RPBE on r2SCAN geometries gives interstitial Re in NbN (space group P-6m2) (remark: not checked against measurements) a dissolution energy of Re, referenced to bulk Re of 11.68 eV. RPBE on r2SCAN geometries gives tin interstitial in amorphous ZrB2 (initially placed in the largest voids and relaxed, averaged over sites) (remark: not checked against measurements; a learned potential made the glass) a heat of solution relative to bulk Sn of 1.95 eV. RPBE on r2SCAN geometries gives Ge on Zr's site in ZrSi2 (space group Cmcm) (rich limits set by the pure elements or spontaneous vacancies, ignoring other compounds) (remark: not checked against measurements) a solution energy of Ge under Zr-rich conditions, relative to bulk Ge of 3.92 eV and a solution energy of Ge under Si-rich conditions, relative to bulk Ge of 2.26 eV. optB86b-vdW on r2SCAN geometries predicts that Os_C in Ti3SiC2 (space group P6_3/mmc, hexagonal) (remark: not checked against measurements) has a solution energy of Os relative to bulk Os and diamond of 6.49 eV. DFT (r2SCAN) gives Ir on Hf's site in HfB2 (space group P6/mmm) (rich limits set by the pure elements or spontaneous vacancies, ignoring other compounds) (remark: not checked against measurements; may not be converged with the cell's size) a solution energy of Ir under Hf-rich conditions, relative to bulk Ir of 5.61 eV and a solution energy of Ir under B-rich conditions, relative to bulk Ir of 2.40 eV. DFT (r2SCAN) predicts that I trapped at a vacancy of Ti in TiAl3 (space group I4/mmm) (I next to 3 Ti and 9 Al, one Al atom moved from its own site to a site of Ti, including the vacancy's formation, I taken from I2 gas, removed Ti referred to the pure element) (remark: not checked against measurements) has a solution energy E_sol excluding zero-point energy of 4.71 eV and a zero-point-corrected energy of solution ΔE_sol of 4.73 eV. PBEsol on r2SCAN geometries predicts that Au on Si's site in NiSi2 (space group Fm-3m) (remark: not checked against measurements) has a heat of solution of gold (references: bulk Au and bulk Si) of 0.11 eV. RPBE on rescaled r2SCAN geometries predicts that P at a vacancy trap on the Ta sublattice of TaN (space group P-6m2, hexagonal) (relative to the defect-free crystal, P adjacent to 2 N, PH3 as P source and H2 as by-product, pure Ta as reservoir for the removed Ta) (remark: not checked against measurements) has a solution energy E_sol excluding zero-point energy of 4.85 eV and an energy of solution corrected for zero-point vibrations using r2SCAN frequencies of 4.67 eV. r2SCAN on r2SCAN+rVV10 geometries predicts that one H2 molecule in amorphous phase of Sc2O3 (min.-energy site, 1 cell, d(center–nearest atom) = 2.11 Å in pristine glass, min. contact d(H···O) = 2.06 Å) (remark: not checked against measurements; a learned potential made the glass; bonds of the glass change; for the intact gas, which may also react with the glass) has an E(host + dissolved gas) − E(host) − E(free gas) of 0.27 eV. HSE06 on r2SCAN geometries predicts that an extra Sc atom in organosilicate glass (SiCOH) with one methyl group to each Si (charge +2, Fermi level at mid-gap, mean over cells' lowest sites) (remark: not checked against measurements; the glass is a bond-switching model) has a solution energy referenced to the isolated Sc atom of -2.92 eV. RPBE on rescaled r2SCAN geometries gives S trapped at a vacancy of N in Ta2N (space group P-31m) (the lowest of the inequivalent N sites, S next to 6 Ta, including the vacancy's formation, S taken from H2S with release of H2, removed N referred to the pure element) (remark: not checked against measurements) a solution energy E_sol excluding zero-point energy of 3.32 eV and an energy of solution corrected for zero-point vibrations using r2SCAN frequencies of 3.28 eV. optB86b-vdW on r2SCAN geometries gives interstitial Re in WN (space group Pm-3m) (remark: not checked against measurements; it pushes an atom of W off its site) a dissolution energy of Re, referenced to bulk Re of 1.31 eV.